amorphous In-Ga-Zn-O (In:Ga:Zn = 5:1:3), O atom (bonded to 2 In, 1 Ga and 1 Zn; 3.04 Å from the defect) at an O vacancy holding one H (charge +1; as H on metal; the missing O was bonded to 2 In and 2 Zn; nearest metals Zn at 1.7 Å, In at 2.5 Å, In at 2.7 Å, Zn at 2.8 Å and Ga at 3.1 Å) by r²SCAN (remark: not checked against measurements; a learned potential made the glass; includes a lasting rearrangement of the glass; without the cell's charged background, about 0.2 eV higher per unit of positive charge; with the core hole its sign may differ) -> initial-state contribution to the O 1s binding energy shift from the average over O atoms in the defect-free film 0.05 eV, initial-state chemical shift of the O 1s XPS binding energy from the same atom's defect-free value 0.03 eV
amorphous gallium-zinc oxide (5:1 Ga:Zn), O atom (bonded to 3 Ga; 3.33 Å from the defect) at interstitial H (charge -1; as H on metal; nearest metals Zn at 1.7 Å, Ga at 1.7 Å, Zn at 3.1 Å, Ga at 3.2 Å and Zn at 3.2 Å) by r²SCAN (remark: not checked against measurements; a learned potential made the glass; usually not the lowest form at this charge; includes a lasting rearrangement of the glass; without the cell's charged background, about 0.2 eV higher per unit of positive charge; with the core hole its sign may differ) -> initial-state contribution to the O 1s binding energy shift from the average over O atoms in the defect-free film -0.55 eV, initial-state chemical shift of the O 1s XPS binding energy from the same atom's defect-free value -0.31 eV